Simulation summary

* film of La on amorphous HfO2: DFT-r2SCAN (remark: a learned potential made the glass; this method failed a lab check: effective work function on HfO₂) EWF 3.22 eV
* film of HfNb on amorphous HfO2: DFT-r2SCAN (remark: a learned potential made the glass; this method failed a lab check: effective work function on HfO₂) EWF 3.57 eV
* Pb3Al on amorphous Al2O3: DFT-r2SCAN (remark: a learned potential made the glass; this method failed a lab check: effective work function on HfO₂) EWF 3.97 eV
* film of Ca3Pt on amorphous ZrO2: DFT-r2SCAN (remark: a learned potential made the glass; this method failed a lab check: effective work function on HfO₂) EWF 3.51 eV
* film of TiZr on amorphous HfO2: DFT-r2SCAN (remark: a learned potential made the glass; this method failed a lab check: effective work function on HfO₂) EWF 3.57 eV
* film of Sr on amorphous HfO2: DFT-r2SCAN (remark: a learned potential made the glass; this method failed a lab check: effective work function on HfO₂) EWF 3.20 eV
* film of AlPt on amorphous HfSiO4: DFT-r2SCAN (remark: a learned potential made the glass; this method failed a lab check: effective work function on HfO₂) EWF 4.41 eV
* film of La3Ir on amorphous Al2O3: DFT-r2SCAN (remark: a learned potential made the glass; this method failed a lab check: effective work function on HfO₂) EWF 3.39 eV
* film of Ca on amorphous HfO2: DFT-r2SCAN (remark: a learned potential made the glass; this method failed a lab check: effective work function on HfO₂) EWF 3.22 eV
* film of IrPt on amorphous SiO2: DFT-r2SCAN (remark: a learned potential made the glass) EWF 5.03 eV, Φm,vac (separated metal slab) 5.37 eV, rigid work of separation 0.358 J/m^2
* film of AuPt on amorphous HfO2: DFT-r2SCAN (remark: a learned potential made the glass; this method failed a lab check: effective work function on HfO₂) EWF 5.07 eV
* film of Al3Cd on amorphous Al2O3: DFT-r2SCAN (remark: a learned potential made the glass; this method failed a lab check: effective work function on HfO₂) EWF 3.61 eV
* film of Sc on amorphous HfO2: DFT-r2SCAN (remark: a learned potential made the glass; this method failed a lab check: effective work function on HfO₂) EWF 3.38 eV
* film of HfPt on amorphous HfSiO4: DFT-r2SCAN (remark: a learned potential made the glass; this method failed a lab check: effective work function on HfO₂) EWF 4.12 eV
* film of Mg on amorphous Al2O3: DFT-r2SCAN (remark: a learned potential made the glass; this method failed a lab check: effective work function on HfO₂) EWF 3.41 eV
* film of Ru on amorphous HfSiO4: DFT-r2SCAN (remark: a learned potential made the glass; this method failed a lab check: effective work function on HfO₂) EWF 4.63 eV
* BePt on amorphous SiO2: DFT-r2SCAN (remark: a learned potential made the glass) EWF 4.53 eV, Φm,vac (separated metal slab) 4.64 eV, rigid work of separation 1.21 J/m^2
* Pt3Tl on amorphous HfO2: DFT-r2SCAN (remark: a learned potential made the glass; this method failed a lab check: effective work function on HfO₂) EWF 4.63 eV
* film of AlBe on amorphous ZrO2: DFT-r2SCAN (remark: a learned potential made the glass; this method failed a lab check: effective work function on HfO₂) EWF 3.64 eV
* film of CoZr on amorphous SiO2: DFT-r2SCAN (remark: a learned potential made the glass) EWF 3.42 eV, Φm,vac (separated metal slab) 3.18 eV, rigid work of separation 2.06 J/m^2
* film of Pd3Ta on amorphous ZrO2: DFT-r2SCAN (remark: a learned potential made the glass; this method failed a lab check: effective work function on HfO₂) EWF 4.37 eV
* film of Rh3Hf on amorphous HfO2: DFT-r2SCAN (remark: a learned potential made the glass; this method failed a lab check: effective work function on HfO₂) EWF 4.29 eV
* film of LaPt on amorphous HfO2: DFT-r2SCAN (remark: a learned potential made the glass; this method failed a lab check: effective work function on HfO₂) EWF 3.37 eV
* AlMg on amorphous ZrO2: DFT-r2SCAN (remark: a learned potential made the glass; this method failed a lab check: effective work function on HfO₂) EWF 3.58 eV
* film of Sc on amorphous HfSiO4: DFT-r2SCAN (remark: a learned potential made the glass; this method failed a lab check: effective work function on HfO₂) EWF 3.59 eV
* film of AlBa on amorphous HfO2: DFT-r2SCAN (remark: a learned potential made the glass; this method failed a lab check: effective work function on HfO₂) EWF 3.24 eV
* film of Al on amorphous SiO2: DFT-r2SCAN (remark: a learned potential made the glass) EWF 3.90 eV, Φm,vac (separated metal slab) 4.12 eV, rigid work of separation 0.913 J/m^2
* film of CaMg on amorphous Al2O3: DFT-r2SCAN (remark: a learned potential made the glass; this method failed a lab check: effective work function on HfO₂) EWF 3.31 eV
* TaSi3 on amorphous Al2O3: DFT-r2SCAN (remark: a learned potential made the glass; this method failed a lab check: effective work function on HfO₂) EWF 4.15 eV
* Ag on amorphous SiO2: DFT-r2SCAN (remark: a learned potential made the glass) EWF 3.98 eV, Φm,vac (separated metal slab) 4.03 eV, rigid work of separation 0.238 J/m^2
* film of Mg3Ba on amorphous HfO2: DFT-r2SCAN (remark: a learned potential made the glass; this method failed a lab check: effective work function on HfO₂) EWF 3.19 eV
* film of BaGa on amorphous HfSiO4: DFT-r2SCAN (remark: a learned potential made the glass; this method failed a lab check: effective work function on HfO₂) EWF 3.67 eV